According to r2SCAN with HSE06 band edges + a polaron self-interaction correction, a silicon atom occupying a tin lattice site in rutile SnO2 (P4_2/mnm, No. 136) (remark: such peaks were too low in GaN) has an emission peak if radiative (electron capture at charge +1) of 1.13 eV.
At the LAK on r2SCAN geometries level, an O atom (neighbours Ga at 1.82 Å (which has 3 O), Ga at 1.88 Å (4 O), Zn at 2.04 Å (4 O); 3.07 Å from the defect) at an O vacancy (charge +1; the missing O was bonded to 2 Ga and 1 Zn; nearest metals Ga at 1.9 Å, Zn at 2.2 Å, Ga at 2.9 Å, Ga at 3.0 Å and Ga at 3.6 Å) in amorphous gallium zinc oxide with an atomic Ga:Zn ratio of 1:1 (remark: not checked against measurements; a learned potential made the glass; this form is never the stable one in HSE06) shows an isotropic ¹⁷O hyperfine coupling of -49.3 MHz, a principal ¹⁷O hyperfine value (smallest in size) of -33.2 MHz, a principal ¹⁷O hyperfine value (middle in size) of -33.8 MHz and a principal ¹⁷O hyperfine value (largest in size) of -80.9 MHz.
According to rev-vdW-DF2 on r2SCAN+rVV10 geometries, the reaction Si-O + HCl → Si-Cl + H-O of one molecule with one Si-O bond in amorphous Si2N2O (lowest found in a search over such bonds) (remark: barely checked against measurements; a learned potential made the glass; probably about 0.2 eV too low, to judge by coupled cluster on molecules; the molecule may have easier ways to react; the attacked bond doesn't fully break) has a transition-state energy (relative to the free gas and the empty glass) of 0.39 eV.
According to HSE06-D3(BJ)//r2SCAN+rVV10 with a CCSD(T) cluster correction, the etch step (*O)SiCl3 + HCl(g) + H2O(g) → *OH + H2O(g) + SiCl4(g) (HCl breaking the last Si-O back bond, with H2O as the proton's relay; once the site has reacted with 1 HCl) on hydroxylated (0001) surface of α-quartz SiO2 with 9.7 geminal Si-OH groups per nm² (in-plane cell area of 1.44 nm²) (remark: r2SCAN+rVV10 missed its lab check on barriers) has a transition-state energy (relative to the separated reactants) of 0.57 eV, a reverse barrier (from an intermediate) of 1.89 eV and an overall barrier (largest rise from any state to a later one, desorption included) of 1.50 eV.
At the RPBE on r2SCAN+rVV10 geometries level, an MFM capacitor at V = 0 (film: Pca21 Hf0.5Zr0.5O2 (001), both electrodes: Mo (110)) (8 cation planes thick, ordered alloy, bcc Mo strained to fit the film, abrupt single-domain model, polarization counted from cubic fluorite, with 1/6 O removed for each outermost cation at its top interface, at the bottom electrode) (remark: the same calculation in r2SCAN+rVV10 missed its lab check; includes any change in the interface's bonding) shows a change in the electron barrier on polarization switching (pointing away from the electrode minus toward it) of 0.21 eV.
At the r2SCAN+rVV10 level, a vacancy of N at the 180° domain wall on (10-10) in wurtzite AlN (the zigzag inversion boundary IDB*, charge +3, one defect per 93 Å² of wall, wall moving held flat) (remark: not checked against measurements) shows a barrier for the same area of wall without the defect of 3.109 eV.
At the ωB97M-V//ωB97X-D3(BJ) level, formation of the F⁺ fragment ion from gaseous CHF2CHF⁺ by neutral loss of CHF2CH (parent molecule: 1,2,2-trifluoroethyl radical) (remark: not checked against measurements) shows a dissociation energy at 0 K of 13.49 eV.
According to r²SCAN, N on O's site with added H near the interface of amorphous HfO2 on amorphous InGaZn4O7 (6.7 Å into the amorphous InGaZn4O7 from interface 1) (remark: one site in one model; includes a wider rearrangement of the stack; the passivant doesn't stay bonded at the defect; not checked against measurements) has a binding energy (positive if bound) relative to a free H atom (charge +1 before and after) of 3.62 eV.
According to ωB97M-V//PBE0-D3(BJ), the gas-phase reaction Ti(OEt)4 → TiH(OEt)3 + MeCHO (remark: not checked against measurements; the saddle lies below the separated products) has an activation enthalpy at 298 K (one step) of 199.3 kJ/mol, a Gibbs energy of activation at 298 K and 1 bar (one step) of 203 kJ/mol, a Gibbs energy of activation at 500 K and 1 bar (one step) of 203 kJ/mol and a Gibbs energy of activation at 700 K and 1 bar (one step) of 203 kJ/mol.
According to optB88-vdW//rev-vdW-DF2, WOI3(ads) → WI3(ads) + O(ads) on Si-terminated tetragonal WSi2(112) (remark: the same calculation in rev-vdW-DF2 missed its lab check; the surface itself rearranges; the saddle has no imaginary mode on a rigid slab) has an activation barrier from the adsorbed reactant of 0.23 eV.
At the r2SCAN (VASP) level, Al-site Ru at the (111) ISF in cubic Al (Fm-3m, No. 225) shows a relaxation volume (far from the fault) of -7.3 Å³.
According to harmonic transition-state theory on r2SCAN+rVV10//rev-vdW-DF2, the reaction Co(CH2CHCH2)(CO)2* → Co(CH2CHCH2)(CO)* + CO* on Co(0001) (remark: the same calculation in rev-vdW-DF2 missed its lab check on barriers; the saddle has no imaginary mode on a rigid slab; its magnetic state may differ from rev-vdW-DF2's) has a log10 of the backward rate constant in s⁻¹ (300 °C, per site at unit coverages) of 10.6.